formula	system	method	remark	result
CsCl-type IrAl(110) / about 10 Å of melt-quenched TiN / CsCl-type IrAl(110) junction	the lowest in energy of 3 small samples, listed from the bottom up, close-packed rows parallel	r²SCAN	a learned potential made the glass	mean Bader charge of the interlayer's Ti atoms 1.75 e; mean Bader charge of the interlayer's N atoms -1.69 e
bcc Mo(110)/melt-quenched Ti₂ON/bcc Mo(110) junction with a Ti₂ON thickness of about 10 Å	the lowest in energy of 3 small samples, listed from the bottom up, close-packed rows parallel	r²SCAN	a learned potential made the glass	mean Bader charge of the interlayer's Ti atoms 1.58 e; mean Bader charge of the interlayer's O atoms -1.36 e; mean Bader charge of the interlayer's N atoms -1.76 e
~10 Å melt-quenched Ti₃SiN₄ barrier between hcp Ru(0001) contacts	the lowest in energy of 3 small samples, listed from the bottom up, close-packed rows parallel	r²SCAN	a learned potential made the glass	mean Bader charge of the interlayer's Ti atoms 1.83 e; mean Bader charge of the interlayer's N atoms -1.79 e; mean Bader charge of the interlayer's Si atoms 2.22 e